Relaxed structures from a DFT study of the reaction Si2Cl6* → 2 SiCl3* on Si-terminated NbSi2(10-12) precovered with 7.8 Cl per nm²

They can include metastable forms and reference structures, such as a clean host or a free molecule. Learned potentials proposed many of the starting structures, and made any amorphous part.

A slab (Cl12Nb27Si60), relaxed in rev-vdW-DF2 with the first 45 atoms held:
99
Lattice="14.3393 0 0 -4.658 10.7008 0 0 0 30" pbc="T T F"
Si 10.837 1.617 6
Si 6.56 2.243 6.037
Si -0.275 5.184 6
Si 9.787 5.81 6.037
Si 2.952 8.751 6
Si -1.325 9.377 6.037
Si 13.782 0.504 6.487
Si 2.67 4.071 6.487
Si 5.897 7.638 6.487
Nb 8.364 0.541 6.881
Si 4.105 1.081 6.863
Nb 11.592 4.108 6.881
Si 7.332 4.648 6.863
Nb 0.479 7.674 6.881
Si 10.559 8.215 6.863
Nb 0.284 2.986 7.313
Nb 3.511 6.553 7.313
Nb 6.738 10.12 7.313
Nb 1.702 0.082 7.744
Nb 4.929 3.648 7.744
Nb 8.156 7.215 7.744
Si 9.119 3.031 7.763
Si -1.993 6.598 7.763
Si 1.234 10.165 7.763
Si 12.238 1.901 8.138
Si 1.126 5.468 8.138
Si 4.353 9.035 8.138
Si 6.803 2.023 8.588
Si 2.526 2.649 8.626
Si 10.03 5.59 8.588
Si 5.753 6.216 8.626
Si -1.082 9.157 8.588
Si 8.981 9.783 8.626
Si 9.748 0.911 9.076
Si -1.364 4.478 9.076
Si 1.863 8.045 9.076
Nb 4.331 0.947 9.47
Si 0.071 1.487 9.451
Nb 7.558 4.514 9.47
Si 3.298 5.054 9.451
Nb 10.785 8.081 9.47
Si 6.525 8.621 9.451
Nb 10.589 3.393 9.901
Nb -0.523 6.96 9.901
Nb 2.704 10.526 9.901
Nb 12.004 0.5 10.309
Si 5.076 3.439 10.322
Nb 0.887 4.045 10.314
Nb 4.099 7.611 10.29
Si -2.812 10.567 10.337
Si 8.336 7.014 10.366
Si 8.178 2.319 10.714
Si 11.431 5.854 10.711
Si 0.312 9.43 10.676
Si 2.703 2.386 11.137
Si 12.82 3.071 11.227
Si 5.937 5.985 11.167
Si 1.72 6.637 11.192
Si 4.99 10.228 11.228
Si 9.113 9.559 11.297
Si 8.919 4.887 11.643
Si 5.72 1.322 11.741
Si -2.194 8.451 11.72
Nb 0.315 1.395 11.976
Si 10.385 1.837 12.021
Nb 3.52 4.928 11.979
Nb 6.76 8.509 12.078
Si 2.475 9.01 12.081
Si -0.688 5.385 12.154
Nb 6.558 3.79 12.438
Nb 3.346 0.203 12.487
Nb 9.795 7.236 12.601
Si 4.471 7.771 12.788
Nb 0.092 7.976 12.802
Nb 7.956 0.8 12.868
Si 1.275 4.085 12.854
Nb 11.131 4.406 12.865
Si 4.211 2.732 13.109
Si -3.659 9.921 13.083
Si 12.385 1.561 13.231
Si 7.317 6.234 13.16
Si 8.857 3.125 13.419
Si -2.155 6.705 13.453
Si 0.974 10.242 13.515
Si 1.472 6.154 13.949
Si 4.894 9.784 14.017
Si 7.263 10.176 14.098
Cl 4.059 6.175 14.233
Cl 0.881 2.552 14.274
Cl 9.669 5.573 14.761
Cl 10.055 8.775 14.785
Cl 12.077 3.1 14.904
Cl 5.405 3.269 14.878
Cl 3.076 0.354 14.999
Cl -1.165 7.63 15.124
Cl 6.718 0.358 15.154
Cl 4.514 8.895 15.919
Cl 1.414 5.504 15.955
Cl 7.57 10.237 16.168
